Calculated properties

CuSnS₃ (copper tin sulfide) in R-3 | r2SCAN+D3(BJ) | electronic density of states near the Fermi level (within about 0.2 eV): 0.647 states/eV per atom
Pt2Cu3Ga2 in R3m, +3% uniaxial strain along [0001], other dimensions held | DFT-r2SCAN | electronic density of states near the Fermi level (within about 0.2 eV): 0.393 states/eV per atom | energy difference ΔE with respect to the unstrained lattice: 9.883 meV per atom | tension-positive uniaxial stress: 7.426 GPa